[r²SCAN-D4//PBE0-D3(BJ)] gas-phase reaction GeBr2 → GeBr + Br: ΔH_diss(298 K) of the bond = 339.1 kJ/mol
[CCSD(T)//PBE0-D3(BJ)] gas-phase reaction PEt2 → PEt + Et: ΔH_diss(298 K) of the bond = 270.6 kJ/mol
[r²SCAN-D4//PBE0-D3(BJ)] the gas-phase reaction GeF2(OH)2 → GeF2(OH) + OH (remark: not checked against measurements): ΔH_diss(298 K) of the bond = 415.3 kJ/mol
[r²SCAN-D4//PBE0-D3(BJ)] gas-phase reaction SnCpMe3 → SnCpMe2 + Me: ΔH_diss(298 K) of the bond = 254.1 kJ/mol
[PBE0-D3(BJ)] gas-phase reaction BeH2 → BeH + H (remark: not checked against measurements): ΔH_diss(298 K) of the bond = 371.7 kJ/mol, molar reaction entropy Δ_rS_m at 298 K and 1 bar = 116 J/(mol K)
[ωB97M(2)//PBE0-D3(BJ)] the gas-phase reaction NbCl4(OtBu) → NbCl4 + OtBu (remark: not checked against measurements): ΔH_diss(298 K) of the bond = 346.8 kJ/mol
[CCSD(T)//PBE0-D3(BJ)] gas-phase reaction Sc(OH)3 → Sc(OH)2 + OH (remark: not checked against measurements): ΔH_diss(298 K) of the bond = 536.8 kJ/mol
[CCSD(T)//PBE0-D3(BJ)] gas-phase reaction Nb(nPr)F4 → NbF4 + nPr (remark: not checked against measurements): ΔH_diss(298 K) of the bond = 226.7 kJ/mol
[r²SCAN-D4//PBE0-D3(BJ)] the gas-phase reaction SnCl(OH)3 → SnCl(OH)2 + OH (remark: not checked against measurements): ΔH_diss(298 K) of the bond = 344.2 kJ/mol
[r²SCAN-D4//PBE0-D3(BJ)] gas-phase reaction Ba(OAc)2 → Ba(OAc) + OAc (remark: not checked against measurements): ΔH_diss(298 K) of the bond = 484.9 kJ/mol
[CCSD(T)//PBE0-D3(BJ)] gas-phase reaction Sc(iPr)3 → Sc(iPr)2 + iPr (remark: not checked against measurements): ΔH_diss(298 K) of the bond = 281.7 kJ/mol
[CCSD(T)//PBE0-D3(BJ)] gas-phase reaction Ti(SiMe3)Cl3 → TiCl3 + SiMe3 (remark: not checked against measurements): ΔH_diss(298 K) of the bond = 198.4 kJ/mol
[CCSD(T)//PBE0-D3(BJ)] gas-phase reaction AlMe(NMe2)2 → AlMe(NMe2) + NMe2 (remark: not checked against measurements): ΔH_diss(298 K) of the bond = 386.2 kJ/mol
[ωB97M(2)//PBE0-D3(BJ)] the gas-phase reaction InH3(NH3) → InH3 + NH3 (remark: this method missed its lab check): ΔH_diss(298 K) of the bond = 74.2 kJ/mol
[PBE0-D3(BJ)] gas-phase reaction SiH3(NMe2) → SiH3 + NMe2 (remark: not checked against measurements): ΔH_diss(298 K) of the bond = 354.1 kJ/mol, molar reaction entropy Δ_rS_m at 298 K and 1 bar = 170 J/(mol K)
[ωB97M(2)//PBE0-D3(BJ)] gas-phase reaction V(OH)4 → V(OH)3 + OH (remark: not checked against measurements): ΔH_diss(298 K) of the bond = 393.9 kJ/mol